First-principles data

When Ta3B2 [P4/mbm, #127] (relaxed using the r2SCAN functional) is calculated with LAK + Boltzmann transport with a constant mean free path (remark: not checked against measurements), the transverse orbital magnetoresistance ratio averaged over three axes for field times mean free path of 100 T nm is 1.6 %, the transverse orbital magnetoresistance ratio averaged over three axes for field times mean free path of 1000 T nm is 36 %, the orbital LMR at B × MFP = 100 T nm (mean of three axes) is 0.47 % and the orbital LMR at B × MFP = 1000 T nm (mean of three axes) is 6.8 %. When MgIn3 [Pm-3m, #221] (relaxed using the r2SCAN functional) is calculated with r2SCAN + spin-orbit coupling + Boltzmann transport with a constant mean free path (remark: not checked against measurements), the transverse orbital magnetoresistance ratio averaged over three axes for field times mean free path of 100 T nm is 1.5 %, the transverse orbital magnetoresistance ratio averaged over three axes for field times mean free path of 1000 T nm is 41 %, the orbital LMR at B × MFP = 100 T nm (mean of three axes) is 0.68 % and the orbital LMR at B × MFP = 1000 T nm (mean of three axes) is 13 %. We ran LAK + Boltzmann transport with a constant mean free path on Rh2Sb [Pnma, #62] (r2SCAN-optimized geometry with lattice parameters b < a < c) (remark: not checked against measurements) and found that its transverse orbital magnetoresistance ratio averaged over three axes for field times mean free path of 100 T nm is 1.9 %, its transverse orbital magnetoresistance ratio averaged over three axes for field times mean free path of 1000 T nm is 57 %, its orbital LMR at B × MFP = 100 T nm (mean of three axes) is 0.86 % and its orbital LMR at B × MFP = 1000 T nm (mean of three axes) is 17 %. We ran r2SCAN + Boltzmann transport with a constant mean free path on Ni3Sn-type Mg0.75Cd0.25 (relaxed using the r2SCAN functional) (remark: not checked against measurements) and found that its transverse orbital magnetoresistance ratio averaged over three axes for field times mean free path of 100 T nm is 5.7 %, its transverse orbital magnetoresistance ratio averaged over three axes for field times mean free path of 1000 T nm is 110 %, its orbital LMR at B × MFP = 100 T nm (mean of three axes) is 3.0 % and its orbital LMR at B × MFP = 1000 T nm (mean of three axes) is 39 %. When rutile NbO2 [P42/mnm] (r2SCAN structure) is calculated with r2SCAN + Boltzmann transport with a constant mean free path (remark: not checked against measurements; the lattice has imaginary phonons at 295 K in one or more functionals), the transverse orbital magnetoresistance ratio averaged over three axes for field times mean free path of 100 T nm is 0.19 %, the transverse orbital magnetoresistance ratio averaged over three axes for field times mean free path of 1000 T nm is 11 %, the orbital LMR at B × MFP = 100 T nm (mean of three axes) is 0.14 % and the orbital LMR at B × MFP = 1000 T nm (mean of three axes) is 7.1 %. We ran r2SCAN + spin-orbit coupling + Boltzmann transport with a constant mean free path on Ir6Sn5B2 [P-62m] (r2SCAN structure) (remark: not checked against measurements) and found that its transverse orbital magnetoresistance ratio averaged over three axes for field times mean free path of 100 T nm is 4.3 %, its transverse orbital magnetoresistance ratio averaged over three axes for field times mean free path of 1000 T nm is 100 %, its orbital LMR at B × MFP = 100 T nm (mean of three axes) is 2.3 % and its orbital LMR at B × MFP = 1000 T nm (mean of three axes) is 33 %. When NaPt3B [P6/mmm, #191] (relaxed using the r2SCAN functional) is calculated with LAK + Boltzmann transport with a constant mean free path (remark: not checked against measurements), the transverse orbital magnetoresistance ratio averaged over three axes for field times mean free path of 100 T nm is 1.4 %, the transverse orbital magnetoresistance ratio averaged over three axes for field times mean free path of 1000 T nm is 44 %, the orbital LMR at B × MFP = 100 T nm (mean of three axes) is 0.30 % and the orbital LMR at B × MFP = 1000 T nm (mean of three axes) is 5.6 %. We ran HSE06 + Boltzmann transport with a constant mean free path on Ir2ZnB2 [I4/mmm, #139] (relaxed using the r2SCAN functional) (remark: not checked against measurements) and found that its transverse orbital magnetoresistance ratio averaged over three axes for field times mean free path of 100 T nm is 3.9 %, its transverse orbital magnetoresistance ratio averaged over three axes for field times mean free path of 1000 T nm is 110 %, its orbital LMR at B × MFP = 100 T nm (mean of three axes) is 1.9 % and its orbital LMR at B × MFP = 1000 T nm (mean of three axes) is 20 %. We ran HSE06 + Boltzmann transport with a constant mean free path on YAuSi [P63/mmc, #194] (relaxed using the r2SCAN functional) (remark: not checked against measurements) and found that its transverse orbital magnetoresistance ratio averaged over three axes for field times mean free path of 100 T nm is 1.2 %, its transverse orbital magnetoresistance ratio averaged over three axes for field times mean free path of 1000 T nm is 43 %, its orbital LMR at B × MFP = 100 T nm (mean of three axes) is 0.35 % and its orbital LMR at B × MFP = 1000 T nm (mean of three axes) is 8.1 %. We ran r2SCAN + Boltzmann transport with a constant mean free path on L1₁-ordered PtCu (relaxed using the r2SCAN functional) (remark: not checked against measurements) and found that its transverse orbital magnetoresistance ratio averaged over three axes for field times mean free path of 100 T nm is 0.63 %, its transverse orbital magnetoresistance ratio averaged over three axes for field times mean free path of 1000 T nm is 20 %, its orbital LMR at B × MFP = 100 T nm (mean of three axes) is 0.093 % and its orbital LMR at B × MFP = 1000 T nm (mean of three axes) is 3.3 %. When BaAg [Pnma, #62] (r²SCAN geometry, b < c < a setting) is calculated with r2SCAN + spin-orbit coupling + Boltzmann transport with a constant mean free path (remark: not checked against measurements), the transverse orbital magnetoresistance ratio averaged over three axes for field times mean free path of 100 T nm is 3.5 %, the transverse orbital magnetoresistance ratio averaged over three axes for field times mean free path of 1000 T nm is 96 %, the orbital LMR at B × MFP = 100 T nm (mean of three axes) is 1.4 % and the orbital LMR at B × MFP = 1000 T nm (mean of three axes) is 25 %. When FeB-type YNi [Pnma] (r2SCAN structure, axes b < c < a) is calculated with PBEsol + Boltzmann transport with a constant mean free path (remark: not checked against measurements), the transverse orbital magnetoresistance ratio averaged over three axes for field times mean free path of 100 T nm is 1.1 %, the transverse orbital magnetoresistance ratio averaged over three axes for field times mean free path of 1000 T nm is 36 %, the orbital LMR at B × MFP = 100 T nm (mean of three axes) is 0.81 % and the orbital LMR at B × MFP = 1000 T nm (mean of three axes) is 20 %. We ran LAK + Boltzmann transport with a constant mean free path on La2H5 [I41/amd, #141] (relaxed using the r2SCAN functional) (remark: not checked against measurements) and found that its transverse orbital magnetoresistance ratio averaged over three axes for field times mean free path of 100 T nm is 1.1 %, its transverse orbital magnetoresistance ratio averaged over three axes for field times mean free path of 1000 T nm is 33 %, its orbital LMR at B × MFP = 100 T nm (mean of three axes) is 0.25 % and its orbital LMR at B × MFP = 1000 T nm (mean of three axes) is 7.2 %. We ran LAK + Boltzmann transport with a constant mean free path on arsenopyrite-type CoSb2 (r2SCAN-optimized geometry with lattice parameters b < a < c) (remark: not checked against measurements; its Fermi surface is small, so slight doping could change this greatly) and found that its transverse orbital magnetoresistance ratio averaged over three axes for field times mean free path of 100 T nm is 2.9 %, its transverse orbital magnetoresistance ratio averaged over three axes for field times mean free path of 1000 T nm is 140 %, its orbital LMR at B × MFP = 100 T nm (mean of three axes) is 0.89 % and its orbital LMR at B × MFP = 1000 T nm (mean of three axes) is 18 %. When Rh7B3 [P63mc, #186] (relaxed using the r2SCAN functional) is calculated with r2SCAN + Boltzmann transport with a constant mean free path (remark: not checked against measurements), the transverse orbital magnetoresistance ratio averaged over three axes for field times mean free path of 100 T nm is 3.8 %, the transverse orbital magnetoresistance ratio averaged over three axes for field times mean free path of 1000 T nm is 60 %, the orbital LMR at B × MFP = 100 T nm (mean of three axes) is 1.0 % and the orbital LMR at B × MFP = 1000 T nm (mean of three axes) is 13 %. We ran r2SCAN + Boltzmann transport with a constant mean free path on NaAlSi [P4/nmm, #129] (relaxed using the r2SCAN functional) (remark: not checked against measurements) and found that its transverse orbital magnetoresistance ratio averaged over three axes for field times mean free path of 100 T nm is 6.6 %, its transverse orbital magnetoresistance ratio averaged over three axes for field times mean free path of 1000 T nm is 160 %, its orbital LMR at B × MFP = 100 T nm (mean of three axes) is 1.8 % and its orbital LMR at B × MFP = 1000 T nm (mean of three axes) is 15 %. When RhBi2 [P-1] (r2SCAN structure, axes a < b < c) is calculated with r2SCAN + spin-orbit coupling + Boltzmann transport with a constant mean free path (remark: not checked against measurements; without dispersion, so weakly bound layers or chains may lie too far apart), the transverse orbital magnetoresistance ratio averaged over three axes for field times mean free path of 100 T nm is 2.9 %, the transverse orbital magnetoresistance ratio averaged over three axes for field times mean free path of 1000 T nm is 96 %, the orbital LMR at B × MFP = 100 T nm (mean of three axes) is 1.3 % and the orbital LMR at B × MFP = 1000 T nm (mean of three axes) is 23 %. When Hf5Pd9P7 [Amm2] (r2SCAN structure, axes a < c < b) is calculated with PBEsol + Boltzmann transport with a constant mean free path (remark: not checked against measurements), the transverse orbital magnetoresistance ratio averaged over three axes for field times mean free path of 100 T nm is 3.4 %, the transverse orbital magnetoresistance ratio averaged over three axes for field times mean free path of 1000 T nm is 74 %, the orbital LMR at B × MFP = 100 T nm (mean of three axes) is 1.3 % and the orbital LMR at B × MFP = 1000 T nm (mean of three axes) is 25 %. We ran r2SCAN + spin-orbit coupling + Boltzmann transport with a constant mean free path on CaPd3O4 [Pm-3n] (r2SCAN structure) (remark: not checked against measurements; it has a gap, or nearly one, in some functional, so may be no metal) and found that its transverse orbital magnetoresistance ratio averaged over three axes for field times mean free path of 100 T nm is 4.5 %, its transverse orbital magnetoresistance ratio averaged over three axes for field times mean free path of 1000 T nm is 150 %, its orbital LMR at B × MFP = 100 T nm (mean of three axes) is 1.1 % and its orbital LMR at B × MFP = 1000 T nm (mean of three axes) is 16 %. We ran r2SCAN + spin-orbit coupling + Boltzmann transport with a constant mean free path on Re2SbO6 [C2/c, #15] (r²SCAN geometry, b < c < a setting) (remark: not checked against measurements) and found that its transverse orbital magnetoresistance ratio averaged over three axes for field times mean free path of 100 T nm is 1.1 %, its transverse orbital magnetoresistance ratio averaged over three axes for field times mean free path of 1000 T nm is 43 %, its orbital LMR at B × MFP = 100 T nm (mean of three axes) is 0.46 % and its orbital LMR at B × MFP = 1000 T nm (mean of three axes) is 12 %. We ran LAK + Boltzmann transport with a constant mean free path on LuPd2Ge [Pnma, #62] (DFT structure at the r2SCAN level, a axis longest and c shortest) (remark: not checked against measurements) and found that its transverse orbital magnetoresistance ratio averaged over three axes for field times mean free path of 100 T nm is 2.6 %, its transverse orbital magnetoresistance ratio averaged over three axes for field times mean free path of 1000 T nm is 67 %, its orbital LMR at B × MFP = 100 T nm (mean of three axes) is 1.3 % and its orbital LMR at B × MFP = 1000 T nm (mean of three axes) is 23 %. When CaCuBi [P63/mmc, #194] (relaxed using the r2SCAN functional) is calculated with r2SCAN + Boltzmann transport with a constant mean free path (remark: not checked against measurements; without dispersion, so weakly bound layers or chains may lie too far apart; its Fermi surface is small, so slight doping could change this greatly; it has a gap, or nearly one, in some functional, so may be no metal), the transverse orbital magnetoresistance ratio averaged over three axes for field times mean free path of 100 T nm is 6.9 %, the transverse orbital magnetoresistance ratio averaged over three axes for field times mean free path of 1000 T nm is 300 %, the orbital LMR at B × MFP = 100 T nm (mean of three axes) is 0.88 % and the orbital LMR at B × MFP = 1000 T nm (mean of three axes) is 9.9 %. When A15 Nb3Os (relaxed using the r2SCAN functional) is calculated with PBEsol + Boltzmann transport with a constant mean free path (remark: not checked against measurements), the transverse orbital magnetoresistance ratio averaged over three axes for field times mean free path of 100 T nm is 1.5 %, the transverse orbital magnetoresistance ratio averaged over three axes for field times mean free path of 1000 T nm is 51 %, the orbital LMR at B × MFP = 100 T nm (mean of three axes) is 0.82 % and the orbital LMR at B × MFP = 1000 T nm (mean of three axes) is 17 %. We ran PBEsol + Boltzmann transport with a constant mean free path on La2RhIn8 [P4/mmm, #123] (relaxed using the r2SCAN functional) (remark: not checked against measurements) and found that its transverse orbital magnetoresistance ratio averaged over three axes for field times mean free path of 100 T nm is 3.8 %, its transverse orbital magnetoresistance ratio averaged over three axes for field times mean free path of 1000 T nm is 73 %, its orbital LMR at B × MFP = 100 T nm (mean of three axes) is 1.7 % and its orbital LMR at B × MFP = 1000 T nm (mean of three axes) is 24 %.